Calculated properties

the reaction 3 Rh(Me-amd)(CO)2(g) + 4 SiH3CH3(g) → Rh3Si4(s) + 3 HMe-amd(g) + 2 C2H4(g) + 6 CO(g) + 13/2 H2(g), HMe-amd: N,N'-dimethylacetamidine, Me-amd: N,N'-dimethylacetamidinate
functional: ωB97M(2) with measured sublimation enthalpies and rev-vdW-DF2's formation energy of the solid
remark: the same calculation in ωB97M-V missed its lab check
reaction enthalpy ΔH at T = 298 K: -0.88 eV

GaN (wurtzite), Mg content 6.25% and Mo content 2.08% of cation sites, no applied stress, one SQS realization with cell contents Ga44Mg3MoN48
functional: r2SCAN+rVV10
mass density: 5.904 g/cm³
effective polar optical phonon frequency in the plane normal to c: 537 1/cm
effective frequency of polar phonons polarised along c: 505 1/cm

adsorbate-free Cu (111) facet, C atom (bonded to 3 H and Ga) of intact adsorbed GaMe, adsorbed at an areal density of 1.14/nm²
functional: r2SCAN ΔSCF on r2SCAN+rVV10 geometries
remark: not checked against measurements; the hole is probably overscreened in this small cell
core-level C 1s binding-energy shift (relative to C bonded to 3 H and Ga in gaseous GaMe, after adding the adsorbate-free surface's work function): -0.60 eV
final-state (screening) part of the C 1s shift (relative to C bonded to 3 H and Ga in gaseous GaMe, after adding the adsorbate-free surface's work function): -2.09 eV

gas-phase dissociative ionization e⁻ + BMe(NEtMe) → B(NEtMe)⁺ + CH3 + 2 e⁻
functional: r2SCAN-D4//ωB97X-D3(BJ)
remark: not checked against measurements
0 K thermochemical limit for the reaction: 10.71 eV

the aqueous cleavage of the B-O bond of B(OH)2-OPO(OH)2 (a cluster model of borophosphosilicate glass) by HF2⁻, 3 further explicit waters, etchant at 1 mol/L, associative path
functional: ωB97M-V/C-PCM//B3LYP-D4
remark: this method missed its lab check; the change with temperature is unreliable
decadic logarithm of the Eyring–Polanyi rate per bond in s⁻¹ at 80 °C with etchant at 1 mol dm⁻³: 7.4

gas-phase reaction La(OtBu)3 + H2O → La(OH)(OtBu)2 + tBuOH
functional: r2SCAN-D4//PBE0-D3(BJ)
remark: not checked against measurements
reaction enthalpy at 298 K: 10.3 kJ mol⁻¹

the reaction CH2CCHC(CH2)OH* → CH2CCHC(CH2)O* + H* on Sc/Si-terminated ScSi(010) (axes c < a < b)
functional: optB88-vdW//rev-vdW-DF2
remark: not checked against measurements
energy change of the surface reaction, each species adsorbed on its own: -1.23 eV

wurtzite Al0.67Sc0.33N doped with 16.7% La on the cation sites, (0001) layer biaxially strained by -1%, one Al24Sc16La8N48 quasirandom cell, no configurational averaging
functional: DFT-LDA
remark: not checked against measurements
longitudinal wave velocity along the c axis at constant electric displacement: 7.22 km s⁻¹

dissociation of adsorbed SiIN(CH3)2 into adsorbed N(CH3)2 and SiI on the Si-terminated (112) surface of tetragonal MoSi2
functional: harmonic transition-state theory on r2SCAN+rVV10//rev-vdW-DF2
remark: the same calculation in rev-vdW-DF2 missed its lab check on barriers; the surface itself rearranges
log10 of the reverse reaction rate per site in s⁻¹ at unit coverages and 300 °C: 9.8

α-cristobalite SiO2(101) slab terminated with NH2 at 4.9 groups/nm², inhibitor layer of butanethiol (bound by BuSH + NH2* → C4H9S* + NH3), surface cell area 1.63 nm²
functional: r2SCAN+rVV10
remark: this method missed its lab check on layers' densities and losses; the slab has a lower form; this layer may not form
mean reaction energy of the molecules added between 0 and 0.6 per nm²: -0.20 eV
mean reaction energy of the molecules added between 0.6 and 1.2 per nm²: -0.23 eV
mean reaction energy of the molecules added between 1.2 and 1.8 per nm²: -0.25 eV
mean reaction energy of the molecules added between 1.8 and 2.5 per nm²: -0.10 eV
mean reaction energy of the molecules added between 2.5 and 3.1 per nm²: -0.20 eV
mean reaction energy of the molecules added between 3.1 and 3.7 per nm²: -0.26 eV

B-Ta2O5 (space group C2/c), C on O's site, on the 8f site with 2 Ta neighbours at a mean 1.92 Å
functional: r2SCAN with HSE06 band edges
zero-phonon line (ZPL) for hole capture at q = +2: 2.68 eV
Franck–Condon shift for hole capture at charge +2: 1.00 eV
average phonon energy ⟨ħω⟩ for hole trapping at a defect of charge +2: 96 meV
classical NMP hole-capture barrier (initial charge state +2): 0.70 eV
FWHM at 300 K of the luminescence from hole capture by a centre of charge +2: 0.75 eV

Ni2Al3 (space group P-3m1), interstitial O, most stable site, O next to 4 Al, host Ni displaced off the lattice sites
functional: r2SCAN meta-GGA
net Bader charge of oxygen: -1.80 e
O Bader volume: 13.7 Å³

CoSi2(111) without adsorbates, its outer trilayer consisting of one Co plane between two Si planes, C atom (bonded to 3 H and N; C-N 1.45 Å; one of 2 alike) of intact adsorbed Ta(NMe2)5, adsorbed at an areal density of 0.91/nm²
functional: r2SCAN on r2SCAN+rVV10 geometries
remark: at best metastable, as a reacted form is lower
net Bader charge of the carbon atom in the ground state: 0.40 e

Mo adatom on a freestanding 2H-WSe2 monolayer
functional: HSE06 hybrid DFT
remark: the same atoms are lower as another defect; such sites, shapes and spins missed their lab check
total magnetic moment (spin only) in charge state +1: 5 μ_B
d_NN(Mo–Se), q = +1: 2.70 Å
height of the Mo atom above the outermost atomic plane (q = +1): 1.87 Å
Bader net charge on molybdenum in charge state +1: 0.75 e
total magnetic moment (spin only) in charge state 0: 6 μ_B
d_NN(Mo–Se), q = 0: 2.96 Å

atomic H adsorbed on Si(111), with one OH on each top Si atom, areal density of adsorbates: 0.87 nm⁻²
functional: ωB97M-V//r2SCAN+rVV10
remark: not checked against measurements; an idealized termination; a bond of the surface opens
adsorbate binding energy E_b (more negative = stronger binding): -1.05 eV
E_ad referenced to 0.5 H2: 1.30 eV

gaseous MoCl5, partial pressure 10 Pa in 100 Pa of N2
functional: PBE0-D3(BJ)
remark: not checked against measurements; a ground state's spin is unsure
log10 of the monomeric fraction of all formula units in equilibrium at 100 °C: 0.0
log10 of the monomeric fraction of all formula units in equilibrium at 200 °C: 0.0
log10 of the monomeric fraction of all formula units in equilibrium at 300 °C: 0.0
log10 of the monomeric fraction of all formula units in equilibrium at 400 °C: 0.0

Cl⁻ production by DEA to gas-phase SnCl2(CO) with SnCl(CO) as the neutral fragment
functional: B2GP-PLYP-D3(BJ)//ωB97X-D3(BJ)
remark: not checked against measurements
0 K thermochemical limit for the reaction: 0.38 eV

non-crystalline In–Ga–Zn oxide with [In]:[Ga]:[Zn] = 5:1:6, Zn atom (bonded to 4 O; 3.74 Å from the defect) at an O vacancy holding one H (charge +1; as H on metal; the missing O was bonded to 1 In, 1 Ga and 1 Zn; nearest metals Ga at 1.8 Å, Zn at 2.0 Å, In at 2.5 Å, Zn at 3.3 Å and In at 3.8 Å)
functional: LAK on r2SCAN geometries
remark: such values missed their lab check; a learned potential made the glass
⁶⁷Zn C_Q: 39.0 MHz

unimolecular decomposition of HfCl3(OCH2CF3)(g) to HfCl2(OCH2CF3)(g) and Cl(g)
functional: PBE0-D3(BJ)//ωB97X-D3(BJ)
remark: not checked against measurements
bond strength (BDE, 0 K): 5.22 eV

the gas-phase dissociative ionization e⁻ + C2H3 → CH2C + H⁺ + 2 e⁻, parent molecule: vinyl radical
functional: r2SCAN-D4//ωB97X-D3(BJ)
remark: not checked against measurements
0 K thermochemical limit for the reaction: 17.26 eV

a-InGaZnO4 (low density, 4.75 g/cc), O atom (of a hydroxyl; neighbours Ga at 1.93 Å (which has 4 O), Zn at 2.18 Å (4 O); H at 0.975 Å; 0.98 Å from the defect) at interstitial H (charge +1; as a hydroxyl; nearest metals Ga at 2.4 Å, Zn at 2.5 Å, Zn at 2.7 Å, Zn at 2.7 Å and Zn at 3.2 Å)
functional: HSE06 on r2SCAN geometries
remark: such values missed their lab check; a learned potential made the glass; the sign means little, as η is near 1
¹⁷O quadrupolar coupling constant C_Q: -6.55 MHz
quadrupolar asymmetry: 0.90

Cu(dmap)2 adsorbed on Al-terminated θ-CuAl2(001), dmap: 1-dimethylamino-2-propoxide
functional: rev-vdW-DF2
longest C-N bond length in the adsorbate: 1.50 Å
Cu–N bond distance in the adsorbate: 2.09 Å

monoclinic HfO2, bromine at an interstitial site, ground-state configuration along the migration path
functional: HSE06 hybrid DFT
remark: a rival form or path lies close; not checked against measurements
minimum eigenvalue of the elastic dipole tensor P(q = +1), electron chemical potential at the VBM (positive for a defect that expands the host): 9.9 eV
middle principal elastic dipole moment at charge +1, Fermi level at VBM (sign convention: positive expands the crystal): 20.7 eV
maximum eigenvalue of the elastic dipole tensor P_ij for q = +1 and E_F = E_VBM (positive = expansive): 38.0 eV

gas-phase ion-pair formation e⁻ + NMe2Pr → CH2NMe2⁺ + C2H5⁻ + e⁻, parent molecule: N,N-dimethylpropylamine
functional: B2GP-PLYP-D3(BJ)//ωB97X-D3(BJ)
remark: not checked against measurements
0 K thermochemical limit for the reaction: 9.06 eV

gaseous IrCl(CO)2⁺, cation of: dicarbonylchloroiridium
functional: ωB97M-V//ωB97X-D3(BJ)
spin multiplicity of the lowest electronic state: 2

rock-salt AlN doped with 4.17 at.% Yb (cation basis), no applied stress, one SQS realization with cell contents Al46Yb2N48
functional: DFT (PBEsol)
remark: the same calculation in r2SCAN+rVV10 missed its lab check
total energy relative to the wurtzite structure: 222.9 meV per formula unit

gaseous PtF5
functional: PBE0-D3(BJ)
electric dipole moment: 1.60 D
highest occupied molecular orbital eigenvalue, ε_HOMO: -10.71 eV
theoretical HOMO/LUMO gap, ΔE_H-L: 3.07 eV
zero-point vibrational correction: 29.4 kJ mol⁻¹
absolute entropy at 298 K (standard state): 359 J/(mol K)
harmonic vibrational frequency of the most intense IR band: 703 1/cm

isolated Sr atom on a suspended pristine GaS monolayer, in the ground-state configuration
functional: r2SCAN+rVV10
d_⊥ from the sheet mid-plane: 4.07 Å
Sr Bader charge: 1.56 e
Sr magnetic moment (Hirshfeld): 0.00 μ_B
total magnetic moment: 0 μ_B
nearest-neighbor Sr–S distance: 2.71 Å

bare (101) surface of anatase TiO2, ordered monolayer of the phosphonic acid C8H19O3P (R-PO(OH)2 → RPO3H* + H*, R = octyl, H* on a surface anion), grafting density 3.45 molecules/nm², 2 per simulation cell
functional: rev-vdW-DF2
remark: not checked against measurements
energy of reaction per attached molecule starting from the unfunctionalised substrate and the gas (negative if downhill): -2.73 eV
area-normalised energy of reaction between the uncoated substrate and the vapour (negative when exothermic): -9.4 eV/nm²

tetragonal TiPbO3 (space group No. 99), tantalum incorporated on the titanium sublattice
functional: r2SCAN meta-GGA
Bader charge on Ta for defect charge state q = +1: 2.96 e

CNC* → CN* + C* on Ni(111)
functional: harmonic transition-state theory on r2SCAN+rVV10//rev-vdW-DF2
remark: the same calculation in rev-vdW-DF2 missed its lab check on barriers
log10 of the rate constant of the forward reaction in s⁻¹ at 200 °C: 7.3
log10 of the rate constant of the forward reaction in s⁻¹ at 300 °C: 8.4
log10 of the rate constant of the forward reaction in s⁻¹ at 400 °C: 9.2
log10 of the reverse reaction rate per site in s⁻¹ at unit coverages and 300 °C: 2.4

reaction I2* → 2 I* on Ru/Si-terminated CsCl-type RuSi(110)
functional: harmonic transition-state theory on RPBE//rev-vdW-DF2
remark: no saddle, as the path falls straight to the products; a reactant or product has no intact minimum
log10 of the reverse reaction rate per site in s⁻¹ at unit coverages and 300 °C: 1.8